Computed values

compound & system & functional & remark & result \\
\hline
a shorted capacitor of tetragonal (P4mm) PbTiO3 (001) between Ni-ended NiAl(001) electrodes & 16 cation planes thick, ending in TiO2 below and PbO above, CsCl-type NiAl strained to fit the film, abrupt single-domain model & r²SCAN+rVV10 & not checked against measurements; carriers spilled into the film in r2SCAN+rVV10, so barriers and fields reflect a pinned band edge, not the interface & average electron barrier of the two contacts, poled up minus poled down 0.52 eV; V_top for equally stable P↑ and P↓ states (first order) 0.42 V \\
polar orthorhombic Hf0.5Zr0.5O2(001) thin film (space group Pca2_1) with silicon-terminated CoSi2(001) top and bottom electrodes shorted together & 8 cation planes thick, ordered alloy, fluorite-type CoSi2 strained to fit the film, abrupt single-domain model, polarization counted from cubic fluorite, with 1/2 O removed and 1/2 N added for each outermost cation at its top interface & TASK on r²SCAN+rVV10 geometries & not checked against measurements; the electrode is strained by up to 5.1% & average electron barrier of the two contacts, poled up minus poled down 0.29 eV \\
a shorted capacitor of polar (Pca21) ZrO2 (111) between Ru(0001) electrodes & 6 cation planes thick, hcp Ru strained to fit the film, abrupt single-domain model, polarization counted from cubic fluorite, with 1/2 O removed and 1/2 N added for each outermost cation at its top interface & TASK on r²SCAN+rVV10 geometries & not checked against measurements & average electron barrier of the two contacts, poled up minus poled down -0.20 eV \\
Pca2_1 Hf0.5Zr0.5O2(001) ferroelectric capacitor with RuAl(110) top and bottom electrodes in short circuit & 8 cation planes thick, ordered alloy, CsCl-type RuAl strained to fit the film, abrupt single-domain model, polarization counted from cubic fluorite, with 1/2 F added for each outermost cation at its top interface & r²SCAN+rVV10 & not checked against measurements & average electron barrier of the two contacts, poled up minus poled down 0.31 eV; ΔE (Pup state minus P_down state) -0.35 J m⁻²; V_top for equally stable P↑ and P↓ states (first order) 0.30 V \\
a shorted capacitor of tetragonal (P4mm) PbTiO3 (001) between Ru-ended RuAl(001) electrodes & 16 cation planes thick, ending in TiO2 below and PbO above, CsCl-type RuAl strained to fit the film, abrupt single-domain model & r²SCAN+rVV10 & not checked against measurements; the electrode is strained by up to 8.0%; carriers spilled into the film in r2SCAN+rVV10, so barriers and fields reflect a pinned band edge, not the interface & average electron barrier of the two contacts, poled up minus poled down 0.60 eV; V_top for equally stable P↑ and P↓ states (first order) -0.25 V \\
short-circuited Mo(110)/Hf0.5Zr0.5O2(001)/Mo(110) capacitor with a polar Pca2_1 film & 8 cation planes thick, ordered alloy, bcc Mo strained to fit the film, abrupt single-domain model, polarization counted from cubic fluorite, with Ta in place of the metal of the electrode's first plane at its top interface & LDA on r²SCAN+rVV10 geometries & not checked against measurements & average electron barrier of the two contacts, poled up minus poled down -0.02 eV; ΔE (Pup state minus P_down state) 0.30 J m⁻² \\
parallel-plate capacitor of wurtzite-type Al0.67Sc0.33N(0001) with both Pt(111) plates grounded & 8 cation planes thick, ordered alloy with zigzag chains of the rarer cation, fcc Pt strained to fit the film, abrupt single-domain model, with 1 N removed and 1 O added for each outermost cation at its top interface & RPBE on r²SCAN+rVV10 geometries & not checked against measurements; a band edge is near the Fermi level in r2SCAN+rVV10, so carriers may spill into the film & average electron barrier of the two contacts, poled up minus poled down -1.18 eV \\